{"formula": "4H-carborundum", "case": "pair made of a vacant silicon site and a vanadium-on-silicon substitution, 4H polytype, charge -2, spin 1/2, on the hexagonal site of Si and the quasi-cubic site of Si, about C1 symmetry, nucleus: Si with 4 C at 1.82 to 1.91 Å, 1.82 Å from the atom with the most spin", "xc": "PBEsol on HSE06 geometries", "remark": "the ground state is unsure; the isotropic part lacks core polarization", "²⁹Si isotropic hyperfine coupling constant [MHz]": 18.4, "axial spin-dipolar term b of the ²⁹Si A-tensor (A∥ = a_iso + 2b) [MHz]": 0.34}
{"formula": "diamond cubic Si", "sg": "Fd-3m", "case": "interstitial Cl, charge 0, spin 1/2, about C2 symmetry, nucleus: Si with 1 Cl at 2.17 Å and 3 Si at 2.31 to 2.37 Å, with the most spin, mean of 2 alike", "xc": "r²SCAN on HSE06 geometries", "remark": "the cell is far too small for this state; sensitive to the k-mesh; the isotropic part lacks core polarization", "²⁹Si isotropic hyperfine coupling constant [MHz]": -79.3, "axial spin-dipolar term b of the ²⁹Si A-tensor (A∥ = a_iso + 2b) [MHz]": -7.55}
{"formula": "beta-trisilicon tetranitride", "case": "magnesium-carbon pair (MgSi–CSi), charge -1, spin 1/2, about C1 symmetry, nucleus: Si with 4 N at 1.70 to 1.75 Å, 1.7 Å from the atom with the most spin", "xc": "DD-PBE0 on HSE06 geometries", "remark": "the isotropic part lacks core polarization", "²⁹Si isotropic hyperfine coupling constant [MHz]": 27.1, "axial spin-dipolar term b of the ²⁹Si A-tensor (A∥ = a_iso + 2b) [MHz]": -0.96}
{"formula": "hafnon (hafnium(IV) silicate)", "case": "nickel-on-hafnium substitution (NiHf), charge -2, spin 1, about C2v symmetry, nucleus: Si with 4 O at 1.61 to 1.64 Å, 3.71 Å from the atom with the most spin, mean of 2 alike", "xc": "PBEsol on HSE06 geometries", "remark": "the isotropic part lacks core polarization", "²⁹Si isotropic hyperfine coupling constant [MHz]": -2.60, "axial spin-dipolar term b of the ²⁹Si A-tensor (A∥ = a_iso + 2b) [MHz]": -0.54}